DFT results

Formula & Symmetry & System & Functional & Remark & Result \\
\hline
CoNiO$_{2}$ & R$\bar{3}$m, #166 & cell parameters taken from PtCoO$_{2}$ & LAK & - & average Fermi velocity 1.758 10⁵ m/s; highest spin magnetic moment among all atomic sites 2.973 μ_B \\
SnAu$_{2}$Ag & F$\bar{4}$3m, #216 & - & GGA-PBE & - & average Fermi velocity 9.472 10⁵ m/s \\
PtNiAuZn & F-43m & - & GGA-PBEsol & - & average Fermi velocity 4.632 10⁵ m/s \\
GePbCSn & Pmm2, #25 & pressurized to 4.5 GPa & MS2 & doubtful & average Fermi velocity 7.809 10⁵ m/s \\